We ran r2SCAN+U on Li2CuBr4 (lithium copper bromide) (C2/m, No. 12) and found that its nearest neighbours (Cu–Br) is 2.45 Å and its nearest neighbours (Li–Br) is 2.65 Å.
We ran r2SCAN on As3GeIr4Sr2 (P-4m2, No. 115) and found that its nearest neighbours (Ir–As) is 2.47 Å, its nearest neighbours (Ir–Ge) is 2.48 Å and its nearest neighbours (Sr–As) is 3.26 Å.
When Y12Ga7Si (yttrium gallium silicide) (I4/mcm, No. 140) is calculated with r2SCAN, the nearest neighbours (Ga–Ga) is 2.78 Å, the nearest neighbours (Y–Ga) is 2.92 Å and the nearest neighbours (Y–Si) is 2.99 Å.
We ran r2SCAN+rVV10 on GeRhSe4 (C2/m, No. 12) and found that its nearest neighbours (Rh–Se) is 2.46 Å and its nearest neighbours (Ge–Se) is 2.52 Å.